| Formula | Symmetry | System | Functional | Energy relative to the Cmc21 order [meV/atom] |
|---|---|---|---|---|
| BaCaHgP2 | #1 | ordering with P1 symmetry, 50% of pairs unlike | DFT-PBEsol | 90.22 |